Pt$_3$HgIn$_2$ (P4/mmm)
functional: r²SCAN
remark: without LO-TO splitting
highest zone-center phonon: 160 cm-1

Ta$_3$W$_3$Ti$_2$ (Immm), pressurized to 16 GPa
functional: HSE
computed band gap: 0.0 eV

CoGa$_2$O$_6$ (Pnnm), in the unit cell of IrGa$_2$O$_6$
functional: GGA-PBEsol
density of states within about 0.4 eV of the Fermi level: 0.516 states/eV per atom
spin polarisation near the Fermi level: -77.20 %
largest spin moment on one atom: 1.126 μB

Sr2AuBiO6 (C2/m)
functional: GGA-PBEsol
remark: without LO-TO splitting
highest zone-center phonon: 664 cm-1

ordered ZrS$_{0.2}$Se$_{1.8}$ (P3m1)
functional: rVV10
remark: doubtful: the gap is so narrow that the bands may be inverted
hole mass (harmonic mean over directions): 0.473 m_e

Sc5Co4Ge (P4/mmm), on the lattice of Sc5Co4Sn
functional: HSE
remark: doubtful: it relaxed to a cell whose proportions differ from the given one's by over 8%
density of states within about 0.2 eV of the Fermi level: 0.292 states/eV per atom

Sn$_3$SeTe$_2$ (I4/mmm), pressurized to 1 GPa
functional: r²SCAN
lattice constant a: 4.400 Å
lattice constant c: 18.62 Å
density: 6.359 g/cm³
mean distance to the nearest neighbour: 3.047 Å
shortest distance from Sn to its first shell of neighbours: 2.980 Å
longest distance from Sn to its first shell of neighbours: 3.194 Å

ordered BaAg$_2$SnSe$_{0.5}$S$_{2.5}$Te (P1)
functional: GGA-PBEsol
lattice constant a: 7.045 Å
lattice constant b: 7.367 Å
lattice constant c: 8.287 Å
density: 5.569 g/cm³
mean distance to the nearest neighbour: 2.572 Å

Fe$_5$GaSi$_2$ (I4/mmm)
functional: GGA-PBEsol
lowest optical phonon at the zone centre (negative if imaginary): 158.2 cm⁻¹

ZrTa$_3$ (Fm$\bar{3}$m)
functional: EAM (force field)
longitudinal speed of sound in a polycrystal: 4.285 km/s
transverse speed of sound in a polycrystal: 2.110 km/s
elastic Debye temperature: 263.8 K

Co4SSe3 (Pmn21)
functional: r²SCAN
volume: 16 Å³/atom

La$_3$TiAl$_2$O$_9$ (P$\bar{3}$m1), pressurized to 3 GPa
functional: PBEsol+DMFT
largest lasting moment of a d shell in the paramagnet: 0.895 μB
largest instantaneous moment of a d shell: 1.361 μB

silicon (Si) (Cmcm)
functional: r²SCAN+rVV10
computed band gap: 0.0 eV
lab value: Si (cubic, Fd-3m): band gap 1.12 eV (298 K)

ordered Mg$_{0.5}$Zn$_{0.5}$S (P3m1)
functional: rMS-RPBEl
volume: 22 Å³/atom

C22H12N2O2S (P-1), at 1 GPa
functional: r²SCAN+D3(BJ)
remark: doubtful
hole mass (harmonic mean over directions): 5.429 m_e

CoPt$_4$Fe$_3$ (I4/mmm)
functional: MACE-MPA-0 (machine-learned potential)
remark: not the ground state
formation energy: -0.2 eV/atom

NaSrHfNbO$_6$ (F$\bar{4}$3m), +3% (001) biaxial strain
functional: r²SCAN
remark: doubtful
hole mass (harmonic mean over directions): 1.531 m_e

Ta$_2$WCo$_5$Ni$_4$ (Pmm2)
functional: GGA-PBEsol
formation energy: -0.2 eV/atom

InNF (C2/m)
functional: HSE
remark: doubtful
hole mass (harmonic mean over directions): 1.595 m_e

Pb$_3$CdSe$_4$ (P4/mmm), [110] axis strained uniaxially by -4.5%
functional: MS-B86bl
density of states within about 0.2 eV of the Fermi level: 0.030 states/eV per atom

ZrCrSb (Pnma)
functional: GGA-PBEsol
volume: 19 Å³/atom

9R perovskite barium metasilicate, -1.5% (0001) biaxial strain
functional: rigid-ion Morse (force field)
energy relative to the unstrained cell: 5.842 meV/atom
mean in-plane stress, positive in tension: -5.246 GPa

Sr$_2$GeO$_2$Te$_2$ (C2/m)
functional: MACE-MPA-0 (machine-learned potential)
remark: without LO-TO splitting
highest zone-center phonon: 538 cm-1

calcite-type ferric borate, [0001] axis strained uniaxially by -2%
functional: r²SCAN+rVV10
computed band gap: 1.7 eV